Relaxed structures from a DFT study of interstitial C at the coincidence interface of NiAl(110) with N-terminated wurtzite AlN(000-1)

They can include metastable forms and reference structures, such as a clean host or a free molecule. Learned potentials proposed many of the starting structures, and made any amorphous part.

A slab (Al98CN44Ni54, net moment 6.8 μB), relaxed in r2SCAN with the first 38 atoms held:
197
Lattice="0 8.0993 0 -11.4542 0 0 0 0 35.66" pbc="T T F"
N -9.78 0.406 13.835
N -4.585 1.871 13.835
N -7.696 2.583 13.781
N -10.831 3.317 13.76
N -2.509 4.079 13.802
N -5.62 4.825 13.829
N -8.712 5.543 13.826
N -0.382 6.274 13.809
N -3.549 7.023 13.772
N -6.683 7.758 13.758
N -1.451 1.138 13.863
Al -2.155 5.847 14.304
Al -3.206 0.655 14.429
Al -6.334 1.389 14.372
Al -9.443 2.183 14.405
Al -10.458 5.036 14.375
Al -5.301 6.611 14.374
Al -1.115 2.923 14.454
Al -4.247 3.633 14.496
Al -7.349 4.309 14.469
Al -8.4 7.311 14.474
Al -0.059 8.02 14.504
Ni -9.267 3.592 16.743
Ni -6.362 7.704 16.664
Ni -3.523 7.71 16.779
Al -7.821 1.606 16.923
Al -4.938 1.633 16.898
Al -2.098 1.623 16.938
Ni -6.432 3.643 16.889
Ni -0.684 3.629 16.87
Ni -3.584 3.658 16.941
Ni -9.199 7.661 16.92
Al -10.706 1.596 16.952
Al -10.674 5.668 17.004
Al -7.819 5.661 16.959
Al -4.978 5.652 16.973
Al -2.094 5.662 17.019
Ni -0.631 7.693 16.954
N -6.326 1.444 6.546
N -4.243 3.665 6.541
N -10.492 5.133 6.516
N -0.078 8.073 6.5
N -3.202 0.723 6.624
N -9.449 2.194 6.629
N -1.124 2.918 6.631
N -7.367 4.394 6.619
N -2.156 5.873 6.64
N -5.283 6.606 6.552
N -8.406 7.347 6.626
Al -9.85 0.407 6.948
Al -1.403 1.105 6.947
Al -4.622 1.936 6.921
Al -5.57 4.859 6.919
Al -0.35 6.331 6.904
Al -6.606 7.797 6.928
Al -7.655 2.587 6.962
Al -10.818 3.434 6.965
Al -2.547 4.087 6.974
Al -8.801 5.559 6.953
Al -3.589 7.039 6.977
N -9.772 0.4 8.892
N -1.465 1.147 8.892
N -4.56 1.859 8.895
N -7.714 2.622 8.901
N -10.828 3.327 8.91
N -2.482 4.087 8.912
N -5.63 4.804 8.892
N -8.729 5.556 8.896
N -0.418 6.29 8.902
N -3.518 7.028 8.92
N -6.676 7.759 8.903
Al -3.197 0.696 9.441
Al -6.317 1.422 9.38
Al -9.447 2.153 9.433
Al -1.122 2.892 9.439
Al -4.247 3.627 9.395
Al -7.361 4.376 9.435
Al -10.489 5.109 9.389
Al -2.142 5.844 9.442
Al -5.292 6.57 9.38
Al -8.406 7.314 9.431
Al -0.08 8.052 9.394
N -6.322 1.446 11.326
N -9.449 2.172 11.346
N -4.25 3.654 11.337
N -10.48 5.123 11.338
N -5.29 6.594 11.326
N -8.425 7.332 11.349
N -0.082 8.081 11.344
N -3.198 0.718 11.366
N -1.13 2.911 11.353
N -7.366 4.388 11.355
N -2.156 5.861 11.37
Al -6.671 7.782 11.837
Al -9.792 0.419 11.903
Al -1.453 1.158 11.92
Al -4.584 1.901 11.886
Al -7.701 2.623 11.862
Al -10.831 3.359 11.855
Al -2.51 4.093 11.882
Al -5.62 4.838 11.889
Al -8.735 5.574 11.894
Al -0.396 6.315 11.871
Al -3.549 7.051 11.851
Al -10.67 3.626 18.892
Al -7.841 3.626 18.89
Al -4.98 3.64 18.93
Al -2.098 3.64 18.925
Al -10.668 7.685 18.941
Al -7.791 7.688 18.893
Al -4.977 7.699 18.855
Al -2.121 7.697 18.913
Ni -9.239 1.585 18.952
Ni -6.389 1.629 18.957
Ni -3.55 1.632 18.981
Ni -0.671 1.607 18.978
Ni -6.404 5.65 18.996
Ni -9.224 5.657 18.988
Ni -3.558 5.672 18.971
Ni -0.652 5.666 18.974
Ni -9.248 3.631 20.927
Ni -0.657 3.638 20.931
Ni -6.394 7.688 20.931
Ni -3.546 7.695 20.936
Al -10.676 1.613 20.97
Al -7.823 1.61 20.973
Al -4.973 1.614 20.973
Al -2.102 1.615 20.976
Ni -6.405 3.64 20.966
Ni -3.537 3.643 20.966
Al -10.681 5.662 20.978
Al -7.829 5.664 20.989
Al -4.965 5.669 20.975
Al -2.094 5.668 20.975
Ni -9.239 7.686 20.974
Ni -0.663 7.694 20.963
Ni -9.249 1.623 23.007
Ni -6.399 1.625 22.991
Ni -3.547 1.612 22.986
Ni -0.654 1.605 22.981
Al -10.68 3.646 22.981
Al -7.839 3.641 22.99
Al -4.971 3.636 22.991
Al -2.076 3.641 22.98
Ni -6.395 5.649 22.974
Ni -9.265 5.677 23.003
Ni -3.535 5.66 22.975
Ni -0.646 5.68 23.002
Al -10.671 7.692 23.004
Al -7.815 7.696 23.009
Al -4.987 7.69 22.995
Al -2.103 7.687 22.994
Al -10.688 1.647 24.999
Al -7.818 1.616 25.015
Al -4.99 1.614 25.025
Al -2.104 1.601 24.958
Ni -6.425 3.644 25.045
Ni -3.523 3.628 24.982
Ni -0.64 3.634 25.025
Ni -9.231 3.655 25.043
Al -7.798 5.679 24.964
Al -4.96 5.669 24.982
Al -2.108 5.673 24.975
Ni -3.588 7.694 25.025
Ni -0.605 7.678 25.04
Al -10.695 5.637 25.061
Ni -9.248 7.705 25.084
Ni -6.432 7.698 25.116
Ni -9.318 1.624 26.912
Ni -0.684 1.566 26.928
Ni -9.132 5.545 26.877
Ni -3.5 1.605 26.98
Al -4.921 3.639 26.968
Al -2.076 3.632 26.965
Ni -6.371 5.644 26.955
Ni -3.54 5.699 26.995
Ni -0.762 5.699 27.006
Al -2.116 7.698 26.963
Ni -6.431 1.649 27.05
Ni -10.663 3.673 27.109
Al -5.045 7.708 27.15
Al -7.915 3.529 27.222
Al -10.559 7.649 27.218
Al -7.873 7.743 27.273
C -9.145 6.701 28.54
Al -10.798 1.934 28.825
Ni -3.485 3.699 28.909
Ni -6.157 3.752 28.907
Ni -0.857 3.759 28.923
Al -10.734 5.561 28.886
Ni -3.47 7.766 28.92
Ni -0.813 7.785 28.879
Al -4.918 1.672 29.029
Al -7.651 5.567 29.043
Al -4.865 5.737 29.111
Al -2.118 1.691 29.169
Al -2.126 5.76 29.189

A slab (Al98CN44Ni54, net moment 2.8 μB), relaxed in r2SCAN with the first 38 atoms held:
197
Lattice="0 8.0993 0 -11.4542 0 0 0 0 35.66" pbc="T T F"
N -9.78 0.406 13.835
N -4.585 1.871 13.835
N -7.696 2.583 13.781
N -10.831 3.317 13.76
N -2.509 4.079 13.802
N -5.62 4.825 13.829
N -8.712 5.543 13.826
N -0.382 6.274 13.809
N -3.549 7.023 13.772
N -6.683 7.758 13.758
N -1.451 1.138 13.863
Al -2.155 5.847 14.304
Al -3.206 0.655 14.429
Al -6.334 1.389 14.372
Al -9.443 2.183 14.405
Al -10.458 5.036 14.375
Al -5.301 6.611 14.374
Al -1.115 2.923 14.454
Al -4.247 3.633 14.496
Al -7.349 4.309 14.469
Al -8.4 7.311 14.474
Al -0.059 8.02 14.504
Ni -9.267 3.592 16.743
Ni -6.362 7.704 16.664
Ni -3.523 7.71 16.779
Al -7.821 1.606 16.923
Al -4.938 1.633 16.898
Al -2.098 1.623 16.938
Ni -6.432 3.643 16.889
Ni -0.684 3.629 16.87
Ni -3.584 3.658 16.941
Ni -9.199 7.661 16.92
Al -10.706 1.596 16.952
Al -10.674 5.668 17.004
Al -7.819 5.661 16.959
Al -4.978 5.652 16.973
Al -2.094 5.662 17.019
Ni -0.631 7.693 16.954
C -8.816 3.237 6.005
N -9.573 2.293 6.173
N -7.914 4.086 6.153
N -6.226 1.371 6.475
N -1.195 2.913 6.527
N -4.248 3.609 6.515
N -10.579 5.173 6.537
N -5.308 6.59 6.519
N -8.402 7.37 6.528
N -0.069 0.012 6.555
N -3.172 0.69 6.636
N -2.201 5.865 6.658
Al -9.784 0.373 6.877
Al -1.408 1.185 6.943
Al -4.563 1.889 6.926
Al -2.538 4.04 6.933
Al -8.92 5.702 6.923
Al -0.416 6.364 6.947
Al -6.654 7.762 6.89
Al -11.061 3.523 6.984
Al -5.328 4.908 6.981
Al -3.617 7.044 6.97
Al -7.23 2.565 7.18
N -9.777 0.456 8.828
N -5.663 4.779 8.848
N -8.725 5.538 8.847
N -1.468 1.133 8.908
N -4.55 1.846 8.92
N -7.681 2.622 8.928
N -10.818 3.332 8.878
N -2.498 4.105 8.917
N -0.42 6.311 8.922
N -3.532 7.02 8.923
N -6.661 7.757 8.921
Al -8.409 7.328 9.349
Al -9.457 2.169 9.436
Al -1.134 2.895 9.4
Al -4.237 3.611 9.4
Al -10.486 5.111 9.377
Al -2.15 5.847 9.447
Al -5.304 6.571 9.378
Al -0.071 8.077 9.394
Al -3.188 0.682 9.453
Al -6.273 1.373 9.458
Al -7.379 4.402 9.47
N -9.443 2.179 11.338
N -1.128 2.914 11.337
N -4.257 3.655 11.339
N -10.479 5.123 11.328
N -5.292 6.58 11.323
N -8.435 7.334 11.311
N -0.07 8.087 11.345
N -3.198 0.713 11.378
N -6.32 1.442 11.361
N -7.367 4.393 11.362
N -2.155 5.865 11.377
Al -6.682 7.768 11.831
Al -9.786 0.421 11.9
Al -1.448 1.162 11.912
Al -4.575 1.9 11.898
Al -7.701 2.625 11.875
Al -10.836 3.363 11.852
Al -2.507 4.095 11.874
Al -5.617 4.836 11.905
Al -8.744 5.586 11.892
Al -0.394 6.321 11.865
Al -3.55 7.048 11.854
Ni -9.24 1.586 18.946
Ni -6.389 1.63 18.948
Al -10.67 3.628 18.893
Al -7.84 3.628 18.891
Al -4.98 3.64 18.932
Al -2.098 3.641 18.926
Al -10.669 7.684 18.941
Al -7.789 7.687 18.893
Al -4.976 7.698 18.853
Al -2.122 7.695 18.911
Ni -3.549 1.633 18.978
Ni -0.672 1.609 18.973
Ni -6.403 5.649 19.004
Ni -9.223 5.662 18.997
Ni -3.56 5.671 18.975
Ni -0.651 5.666 18.977
Ni -9.248 3.633 20.929
Ni -0.658 3.637 20.934
Ni -6.388 7.688 20.926
Ni -3.546 7.69 20.931
Al -10.68 1.612 20.96
Al -7.822 1.609 20.961
Al -4.969 1.613 20.965
Al -2.101 1.614 20.971
Ni -6.405 3.638 20.971
Ni -3.535 3.642 20.97
Al -10.68 5.66 20.985
Al -7.826 5.663 21
Al -4.965 5.666 20.987
Al -2.097 5.665 20.98
Ni -9.239 7.687 20.975
Ni -0.668 7.69 20.959
Ni -9.254 1.596 22.976
Ni -6.393 1.619 22.971
Ni -3.541 1.618 22.976
Ni -0.655 1.602 22.976
Al -10.679 3.636 22.981
Al -7.843 3.633 22.989
Al -4.972 3.637 22.993
Al -2.075 3.64 22.985
Ni -6.396 5.645 23.005
Ni -9.265 5.672 23.029
Ni -3.532 5.652 22.997
Ni -0.65 5.671 23.011
Al -10.682 7.685 22.992
Al -7.809 7.686 23
Al -4.972 7.686 22.987
Al -2.109 7.684 22.986
Al -10.679 1.642 25.008
Al -7.815 1.607 24.989
Al -4.985 1.622 25.012
Al -2.111 1.611 24.951
Ni -9.237 3.634 25.023
Ni -6.437 3.647 25.034
Ni -3.533 3.646 24.987
Ni -0.629 3.636 25.029
Al -7.821 5.673 25.018
Al -4.976 5.672 25.018
Al -2.094 5.676 24.999
Ni -9.261 7.686 25.034
Ni -3.569 7.693 25.028
Ni -0.629 7.687 25.016
Al -10.677 5.626 25.076
Ni -6.394 7.695 25.058
Ni -9.27 1.586 26.932
Ni -0.711 1.635 26.917
Ni -3.509 1.614 26.969
Ni -6.427 1.668 27.029
Al -4.937 3.662 26.974
Al -2.095 3.667 26.963
Ni -9.183 5.714 27.022
Ni -6.44 5.67 27.038
Ni -3.54 5.714 27.007
Ni -0.679 5.694 27.029
Al -2.088 7.706 26.977
Ni -10.608 3.663 27.11
Al -10.638 7.696 27.112
Al -7.828 7.742 27.111
Al -5.035 7.718 27.13
Al -7.941 3.566 27.151
Al -10.779 1.823 28.825
Ni -6.197 3.733 28.889
Ni -3.488 3.685 28.912
Ni -0.831 3.694 28.883
Ni -3.461 7.733 28.909
Ni -0.74 7.74 28.895
Al -4.913 1.663 29.024
Al -10.663 5.523 28.967
Al -7.891 5.432 29.06
Al -4.91 5.719 29.1
Al -2.112 1.65 29.152
Al -2.1 5.723 29.172

A slab (Al98CN44Ni54, net moment 6.8 μB), relaxed in r2SCAN with the first 38 atoms held:
197
Lattice="0 8.0993 0 -11.4542 0 0 0 0 35.66" pbc="T T F"
N -9.78 0.406 13.835
N -4.585 1.871 13.835
N -7.696 2.583 13.781
N -10.831 3.317 13.76
N -2.509 4.079 13.802
N -5.62 4.825 13.829
N -8.712 5.543 13.826
N -0.382 6.274 13.809
N -3.549 7.023 13.772
N -6.683 7.758 13.758
N -1.451 1.138 13.863
Al -2.155 5.847 14.304
Al -3.206 0.655 14.429
Al -6.334 1.389 14.372
Al -9.443 2.183 14.405
Al -10.458 5.036 14.375
Al -5.301 6.611 14.374
Al -1.115 2.923 14.454
Al -4.247 3.633 14.496
Al -7.349 4.309 14.469
Al -8.4 7.311 14.474
Al -0.059 8.02 14.504
Ni -9.267 3.592 16.743
Ni -6.362 7.704 16.664
Ni -3.523 7.71 16.779
Al -7.821 1.606 16.923
Al -4.938 1.633 16.898
Al -2.098 1.623 16.938
Ni -6.432 3.643 16.889
Ni -0.684 3.629 16.87
Ni -3.584 3.658 16.941
Ni -9.199 7.661 16.92
Al -10.706 1.596 16.952
Al -10.674 5.668 17.004
Al -7.819 5.661 16.959
Al -4.978 5.652 16.973
Al -2.094 5.662 17.019
Ni -0.631 7.693 16.954
N -6.326 1.444 6.546
N -4.243 3.665 6.541
N -10.491 5.133 6.516
N -0.078 8.073 6.5
N -3.202 0.723 6.624
N -9.449 2.194 6.629
N -1.124 2.918 6.631
N -7.366 4.394 6.619
N -2.156 5.873 6.64
N -5.283 6.606 6.551
N -8.406 7.347 6.626
Al -9.85 0.407 6.948
Al -1.402 1.105 6.947
Al -4.621 1.936 6.921
Al -5.57 4.859 6.919
Al -0.35 6.331 6.905
Al -6.605 7.796 6.928
Al -7.655 2.588 6.962
Al -10.818 3.434 6.965
Al -2.547 4.087 6.974
Al -8.801 5.559 6.953
Al -3.589 7.039 6.976
N -9.772 0.4 8.892
N -1.465 1.147 8.892
N -4.56 1.859 8.895
N -7.714 2.622 8.902
N -10.828 3.327 8.91
N -2.482 4.088 8.912
N -5.63 4.804 8.892
N -8.729 5.556 8.896
N -0.418 6.29 8.902
N -3.518 7.028 8.92
N -6.675 7.759 8.903
Al -3.197 0.696 9.441
Al -6.317 1.422 9.38
Al -9.447 2.153 9.433
Al -1.122 2.892 9.439
Al -4.247 3.627 9.395
Al -7.361 4.376 9.435
Al -10.489 5.109 9.389
Al -2.142 5.844 9.442
Al -5.292 6.57 9.38
Al -8.406 7.315 9.431
Al -0.08 8.052 9.394
N -6.322 1.446 11.326
N -9.449 2.172 11.346
N -4.25 3.654 11.337
N -10.48 5.123 11.338
N -5.29 6.594 11.326
N -8.425 7.333 11.349
N -0.082 8.081 11.344
N -3.198 0.718 11.366
N -1.13 2.911 11.353
N -7.366 4.388 11.355
N -2.156 5.861 11.37
Al -6.671 7.783 11.837
Al -9.792 0.42 11.903
Al -1.453 1.159 11.92
Al -4.584 1.901 11.886
Al -7.701 2.623 11.862
Al -10.831 3.36 11.855
Al -2.51 4.093 11.883
Al -5.62 4.839 11.889
Al -8.735 5.574 11.894
Al -0.396 6.316 11.871
Al -3.549 7.052 11.851
Ni -9.239 1.587 18.95
Al -10.669 3.628 18.894
Al -7.841 3.627 18.892
Al -4.981 3.639 18.933
Al -2.097 3.64 18.928
Al -10.668 7.686 18.939
Al -7.79 7.688 18.892
Al -4.978 7.699 18.852
Al -2.121 7.696 18.91
Ni -6.39 1.629 18.953
Ni -3.55 1.633 18.979
Ni -0.671 1.61 18.977
Ni -6.403 5.647 18.997
Ni -9.223 5.663 18.99
Ni -3.561 5.671 18.973
Ni -0.651 5.666 18.975
Ni -9.247 3.637 20.931
Ni -0.652 3.635 20.939
Ni -6.391 7.688 20.924
Ni -3.549 7.69 20.925
Al -10.674 1.613 20.968
Al -7.825 1.61 20.97
Al -4.973 1.613 20.971
Al -2.101 1.613 20.973
Ni -6.41 3.637 20.973
Ni -3.536 3.639 20.974
Al -10.678 5.658 20.98
Al -7.826 5.662 20.993
Al -4.968 5.664 20.982
Al -2.095 5.663 20.974
Ni -9.238 7.69 20.972
Ni -0.664 7.689 20.957
Ni -9.252 1.576 23.003
Ni -6.401 1.62 22.986
Ni -3.543 1.619 22.979
Ni -0.651 1.598 22.979
Al -10.673 3.628 22.994
Al -7.851 3.628 22.999
Al -4.981 3.635 22.997
Al -2.065 3.636 22.991
Ni -6.4 5.643 22.995
Ni -3.529 5.644 22.98
Ni -9.263 5.664 23.013
Ni -0.647 5.663 22.999
Al -10.68 7.678 22.992
Al -7.807 7.679 22.998
Al -4.973 7.684 22.983
Al -2.113 7.682 22.973
Al -10.684 1.628 25.015
Al -7.816 1.601 25.011
Al -4.984 1.62 25.014
Al -2.107 1.617 24.952
Ni -3.532 3.642 24.978
Al -7.813 5.663 24.996
Al -4.967 5.667 24.995
Al -2.102 5.666 24.982
Ni -9.249 7.669 25.049
Ni -3.559 7.695 25.015
Ni -0.658 7.685 24.995
Ni -9.241 3.615 25.06
Ni -6.457 3.642 25.055
Ni -0.598 3.636 25.073
Al -10.681 5.631 25.053
Ni -6.386 7.69 25.063
Ni -9.282 1.561 26.937
Ni -0.717 1.647 26.926
Ni -9.182 5.821 26.947
Ni -3.507 1.612 26.974
Ni -6.411 1.673 27.045
Al -4.923 3.66 26.959
Al -2.105 3.665 26.963
Ni -6.397 5.668 26.998
Ni -3.545 5.71 27.003
Ni -0.715 5.684 26.991
Al -2.091 7.705 26.969
Al -10.68 7.704 27.078
Al -5.018 7.715 27.114
Al -7.802 7.772 27.14
Al -7.936 3.552 27.255
Ni -10.526 3.674 27.319
C -9.297 4.594 28.443
Al -10.819 1.698 28.858
Ni -3.49 3.647 28.924
Ni -0.889 3.639 28.904
Ni -6.079 3.68 28.908
Ni -3.453 7.707 28.902
Ni -0.746 7.705 28.91
Al -4.907 1.596 29.039
Al -10.861 5.654 29.044
Al -7.672 5.462 29.065
Al -4.89 5.72 29.119
Al -2.129 1.608 29.171
Al -2.138 5.69 29.179

A slab (Al98CN44Ni54, net moment 6.8 μB), relaxed in r2SCAN with the first 38 atoms held:
197
Lattice="0 8.0993 0 -11.4542 0 0 0 0 35.66" pbc="T T F"
N -9.78 0.406 13.835
N -4.585 1.871 13.835
N -7.696 2.583 13.781
N -10.831 3.317 13.76
N -2.509 4.079 13.802
N -5.62 4.825 13.829
N -8.712 5.543 13.826
N -0.382 6.274 13.809
N -3.549 7.023 13.772
N -6.683 7.758 13.758
N -1.451 1.138 13.863
Al -2.155 5.847 14.304
Al -3.206 0.655 14.429
Al -6.334 1.389 14.372
Al -9.443 2.183 14.405
Al -10.458 5.036 14.375
Al -5.301 6.611 14.374
Al -1.115 2.923 14.454
Al -4.247 3.633 14.496
Al -7.349 4.309 14.469
Al -8.4 7.311 14.474
Al -0.059 8.02 14.504
Ni -9.267 3.592 16.743
Ni -6.362 7.704 16.664
Ni -3.523 7.71 16.779
Al -7.821 1.606 16.923
Al -4.938 1.633 16.898
Al -2.098 1.623 16.938
Ni -6.432 3.643 16.889
Ni -0.684 3.629 16.87
Ni -3.584 3.658 16.941
Ni -9.199 7.661 16.92
Al -10.706 1.596 16.952
Al -10.674 5.668 17.004
Al -7.819 5.661 16.959
Al -4.978 5.652 16.973
Al -2.094 5.662 17.019
Ni -0.631 7.693 16.954
N -6.326 1.444 6.546
N -4.243 3.665 6.54
N -10.491 5.133 6.515
N -0.078 8.073 6.5
N -3.202 0.722 6.624
N -9.449 2.194 6.629
N -1.124 2.918 6.631
N -7.366 4.394 6.619
N -2.156 5.873 6.64
N -5.283 6.605 6.552
N -8.406 7.347 6.627
Al -9.85 0.407 6.948
Al -1.402 1.104 6.947
Al -4.621 1.936 6.921
Al -5.569 4.859 6.919
Al -0.35 6.331 6.904
Al -6.605 7.797 6.928
Al -7.655 2.587 6.962
Al -10.818 3.434 6.965
Al -2.547 4.087 6.974
Al -8.801 5.559 6.953
Al -3.589 7.039 6.977
N -9.772 0.399 8.892
N -1.465 1.147 8.892
N -4.56 1.859 8.894
N -7.714 2.622 8.901
N -10.828 3.327 8.91
N -2.482 4.087 8.912
N -5.63 4.804 8.892
N -8.729 5.556 8.896
N -0.418 6.29 8.902
N -3.518 7.028 8.92
N -6.676 7.759 8.903
Al -3.197 0.696 9.441
Al -6.317 1.422 9.38
Al -9.447 2.152 9.433
Al -1.121 2.892 9.439
Al -4.247 3.627 9.395
Al -7.361 4.376 9.435
Al -10.489 5.109 9.389
Al -2.142 5.844 9.442
Al -5.292 6.57 9.38
Al -8.406 7.314 9.431
Al -0.08 8.052 9.394
N -6.322 1.446 11.326
N -9.449 2.172 11.346
N -4.25 3.654 11.337
N -10.48 5.123 11.338
N -5.29 6.594 11.326
N -8.425 7.332 11.349
N -0.082 8.081 11.344
N -3.198 0.718 11.366
N -1.13 2.911 11.353
N -7.366 4.388 11.355
N -2.156 5.86 11.37
Al -6.671 7.782 11.837
Al -9.792 0.419 11.903
Al -1.453 1.158 11.92
Al -4.584 1.901 11.886
Al -7.701 2.623 11.862
Al -10.831 3.359 11.855
Al -2.51 4.093 11.883
Al -5.62 4.838 11.889
Al -8.735 5.573 11.894
Al -0.396 6.315 11.871
Al -3.549 7.052 11.851
Al -10.669 3.628 18.892
Al -7.839 3.627 18.89
Al -4.981 3.639 18.931
Al -2.099 3.64 18.924
Al -10.669 7.688 18.942
Al -7.789 7.69 18.894
Al -4.976 7.701 18.856
Al -2.121 7.698 18.912
Ni -9.241 1.587 18.955
Ni -6.389 1.63 18.959
Ni -3.548 1.633 18.986
Ni -0.67 1.611 18.981
Ni -9.222 5.664 18.986
Ni -6.403 5.651 18.996
Ni -3.56 5.673 18.968
Ni -0.652 5.667 18.968
Ni -9.246 3.644 20.926
Ni -0.658 3.649 20.928
Ni -6.388 7.694 20.933
Ni -3.544 7.697 20.937
Al -10.68 1.616 20.978
Al -7.827 1.612 20.976
Al -4.97 1.614 20.981
Al -2.096 1.616 20.984
Ni -6.403 3.636 20.971
Ni -3.538 3.639 20.966
Al -10.681 5.665 20.971
Al -7.821 5.666 20.989
Al -4.965 5.669 20.976
Al -2.101 5.669 20.97
Ni -9.24 7.69 20.975
Ni -0.67 7.693 20.964
Ni -9.261 1.593 23.023
Ni -6.401 1.614 23
Ni -3.532 1.613 23.004
Ni -0.651 1.6 23.021
Al -10.676 3.63 22.965
Al -7.837 3.629 22.981
Al -4.974 3.633 22.989
Al -2.087 3.635 22.968
Ni -6.385 5.647 22.989
Ni -9.261 5.671 22.996
Ni -3.541 5.654 22.981
Ni -0.656 5.665 22.988
Al -10.684 7.685 22.989
Al -7.808 7.688 22.997
Al -4.968 7.689 22.99
Al -2.106 7.686 22.99
Al -4.989 1.623 25.022
Al -2.06 1.607 25.023
Ni -9.227 3.642 24.979
Ni -6.433 3.639 25.028
Ni -3.534 3.631 24.976
Ni -0.669 3.634 24.956
Al -10.684 5.602 25.049
Al -7.802 5.668 24.987
Al -4.972 5.677 25.013
Al -2.113 5.678 24.981
Ni -9.261 7.662 25.006
Ni -3.553 7.712 25.035
Ni -0.627 7.658 25.008
Al -7.854 1.606 25.052
Al -10.677 1.655 25.089
Ni -6.392 7.705 25.056
Al -2.088 3.655 26.935
Ni -3.523 1.629 26.972
Ni -6.43 1.672 27.04
Al -4.939 3.672 26.967
Ni -10.645 3.757 26.973
Ni -9.139 5.717 26.964
Ni -6.428 5.669 27.035
Ni -3.541 5.731 27.003
Ni -0.739 5.707 26.999
Al -10.637 7.579 27.015
Al -2.072 7.747 26.995
Ni -9.334 1.52 27.15
Al -7.97 3.545 27.131
Al -7.812 7.728 27.101
Al -5.027 7.731 27.132
Ni -0.558 1.694 27.195
C -10.648 0.849 28.474
Ni -6.214 3.745 28.876
Ni -3.497 3.742 28.901
Ni -0.925 3.832 28.894
Al -10.649 5.491 28.932
Ni -3.451 7.794 28.916
Ni -0.663 7.817 28.9
Al -4.91 1.701 29.031
Al -7.935 5.398 29.044
Al -10.377 2.673 29.095
Al -4.919 5.749 29.096
Al -2.121 1.722 29.151
Al -2.122 5.83 29.198
